Calculated properties

[DD-PBE0 on HSE06 geometries] ZnO, Rh-on-Zn substitution (Rh_Zn), charge +2, spin 1/2, about Cs symmetry, nucleus: O with 4 Zn at 1.94 to 1.98 Å, 4.95 Å from the atom with the most spin, mean of 2 alike: isotropic hyperfine interaction with the oxygen-17 nucleus = -3.07 MHz, anisotropic ¹⁷O hyperfine coupling constant b (A∥ = a + 2b) = -1.37 MHz, ¹⁷O quadrupolar coupling constant C_Q = -0.46 MHz, N↑ − N↓ in the atom's Voronoi cell = 0.008 electrons
[DD-PBE0 on HSE06 geometries] alpha-Al2O3, Hf–vacancy complex (Hf_Al–Va_Al), charge +2, spin 2, about C1 symmetry, nucleus: O with 3 Al at 1.89 to 1.96 Å, 3.22 Å from the atom with the most spin (remark: the ground state is unsure): isotropic hyperfine interaction with the oxygen-17 nucleus = -14.4 MHz, anisotropic ¹⁷O hyperfine coupling constant b (A∥ = a + 2b) = -31.9 MHz, ¹⁷O quadrupolar coupling constant C_Q = -13.9 MHz, N↑ − N↓ in the atom's Voronoi cell = 0.835 electrons
[DD-PBE0 on HSE06 geometries] monoclinic HfO2 (P21/c), N on O's site next to Sn on Hf's site, charge 0, spin 1/2, on the O site with 3 Hf at a mean 2.08 Å, about C1 symmetry, nucleus: O with 3 Hf at 2.03 to 2.14 Å, 2.87 Å from the atom with the most spin (remark: this charge is never the stable one): isotropic hyperfine interaction with the oxygen-17 nucleus = -6.78 MHz, anisotropic ¹⁷O hyperfine coupling constant b (A∥ = a + 2b) = -4.53 MHz, ¹⁷O quadrupolar coupling constant C_Q = -0.71 MHz, N↑ − N↓ in the atom's Voronoi cell = 0.026 electrons
[HSE06] sinoite (Si2N2O), C–N complex (C_N–N_O), charge -1, spin 1/2, about C1 symmetry, nucleus: O with 2 Si at 1.62 to 1.63 Å, 2.81 Å from the atom with the most spin: isotropic hyperfine interaction with the oxygen-17 nucleus = -6.90 MHz, anisotropic ¹⁷O hyperfine coupling constant b (A∥ = a + 2b) = -3.34 MHz, ¹⁷O quadrupolar coupling constant C_Q = -5.07 MHz, EFG asymmetry parameter η = 0.17, N↑ − N↓ in the atom's Voronoi cell = 0.020 electrons, spin-up minus spin-down s occupation in the atom's PAW sphere = 0.001 electrons
[HSE06] ordered Hf0.5Zr0.5O2 (Pc), Co-on-Hf substitution (Co_Hf), polar orthorhombic phase, Hf and Zr in alternate (001) planes, charge +1, spin 1, about C1 symmetry, nucleus: O with 1 Co at 1.88 Å, 1 Hf at 2.14 Å and 2 Zr at 2.15 to 2.30 Å, 1.88 Å from the atom with the most spin (remark: a lower, rearranged state exists; the ground state is unsure): isotropic hyperfine interaction with the oxygen-17 nucleus = 2.60 MHz, anisotropic ¹⁷O hyperfine coupling constant b (A∥ = a + 2b) = 5.02 MHz, ¹⁷O quadrupolar coupling constant C_Q = -5.56 MHz, EFG asymmetry parameter η = 0.18, N↑ − N↓ in the atom's Voronoi cell = -0.069 electrons, spin-up minus spin-down s occupation in the atom's PAW sphere = -0.001 electrons
[PBEsol on HSE06 geometries] monoclinic ZrO2, S-on-O substitution (S_O), charge +3, spin 1/2, on the O site with 3 Zr at a mean 2.09 Å, about C1 symmetry, nucleus: O with 3 Zr at 2.11 to 2.27 Å and 1 S at 2.20 Å, 2.2 Å from the atom with the most spin (remark: this charge is never the stable one): isotropic hyperfine interaction with the oxygen-17 nucleus = -19.2 MHz, anisotropic ¹⁷O hyperfine coupling constant b (A∥ = a + 2b) = -18.2 MHz, ¹⁷O quadrupolar coupling constant C_Q = -3.10 MHz, N↑ − N↓ in the atom's Voronoi cell = 0.117 electrons
[DD-PBE0 on HSE06 geometries] cubic Y2O3, N–vacancy complex (N_O–Va_Y), charge 0, spin 1, on the Y site with 6 O at a mean 2.28 Å, about C1 symmetry, nucleus: O with 3 Y at 2.13 to 2.24 Å, 3.56 Å from the atom with the most spin: isotropic hyperfine interaction with the oxygen-17 nucleus = -0.74 MHz, anisotropic ¹⁷O hyperfine coupling constant b (A∥ = a + 2b) = -0.57 MHz, ¹⁷O quadrupolar coupling constant C_Q = -0.79 MHz, N↑ − N↓ in the atom's Voronoi cell = 0.006 electrons
[DD-PBE0 on HSE06 geometries] MgO, Al–vacancy complex (Al_Mg–Va_Mg), charge +1, spin 1, about C2v symmetry, nucleus: O with 6 Mg at 2.08 to 2.14 Å, 2.95 Å from the atom with the most spin, mean of 4 alike: isotropic hyperfine interaction with the oxygen-17 nucleus = -1.17 MHz, anisotropic ¹⁷O hyperfine coupling constant b (A∥ = a + 2b) = -1.98 MHz, ¹⁷O quadrupolar coupling constant C_Q = -0.58 MHz, N↑ − N↓ in the atom's Voronoi cell = 0.020 electrons
[DD-PBE0 on HSE06 geometries] hafnon (HfSiO4), F–Y complex (F_O–Y_Hf), charge -1, spin 1/2, about Cs symmetry, nucleus: O with 1 Si at 1.64 Å and 2 Hf at 2.08 to 2.28 Å, 1.64 Å from the atom with the most spin, mean of 2 alike (remark: this charge is never the stable one): isotropic hyperfine interaction with the oxygen-17 nucleus = -57.9 MHz, anisotropic ¹⁷O hyperfine coupling constant b (A∥ = a + 2b) = -8.65 MHz, ¹⁷O quadrupolar coupling constant C_Q = 3.13 MHz, N↑ − N↓ in the atom's Voronoi cell = 0.061 electrons
[DD-PBE0 on HSE06 geometries] hexagonal La2O3, Ge–Ge complex (Ge_La–Ge_La), charge -1, spin 1/2, about C1 symmetry, nucleus: O with 1 Ge at 1.78 Å and 2 La at 2.42 to 2.59 Å, 1.78 Å from the atom with the most spin (remark: this charge is never the stable one): isotropic hyperfine interaction with the oxygen-17 nucleus = -42.8 MHz, anisotropic ¹⁷O hyperfine coupling constant b (A∥ = a + 2b) = -18.5 MHz, ¹⁷O quadrupolar coupling constant C_Q = -5.34 MHz, N↑ − N↓ in the atom's Voronoi cell = 0.107 electrons
[HSE06] monoclinic Ga2O3, Ca–Sn complex (Ca_Ga–Sn_Ga), charge +1, spin 1/2, on the Ga site with 6 O at a mean 2.00 Å and the Ga site with 6 O at a mean 2.00 Å, about C1 symmetry, nucleus: O with 3 Ga at 1.86 to 1.95 Å, 2.76 Å from the atom with the most spin: isotropic hyperfine interaction with the oxygen-17 nucleus = -8.38 MHz, anisotropic ¹⁷O hyperfine coupling constant b (A∥ = a + 2b) = -7.62 MHz, ¹⁷O quadrupolar coupling constant C_Q = 6.67 MHz, EFG asymmetry parameter η = 0.17, N↑ − N↓ in the atom's Voronoi cell = 0.041 electrons, spin-up minus spin-down s occupation in the atom's PAW sphere = 0.001 electrons
[DD-PBE0 on HSE06 geometries] low quartz (SiO2), Sn–Zr complex (Sn_Si–Zr_Si), charge +1, spin 1/2, about C1 symmetry, nucleus: O with 1 Si at 1.62 Å and 1 Zr at 1.93 Å, 2.57 Å from the atom with the most spin: isotropic hyperfine interaction with the oxygen-17 nucleus = -12.6 MHz, anisotropic ¹⁷O hyperfine coupling constant b (A∥ = a + 2b) = -4.90 MHz, ¹⁷O quadrupolar coupling constant C_Q = -2.91 MHz, N↑ − N↓ in the atom's Voronoi cell = 0.025 electrons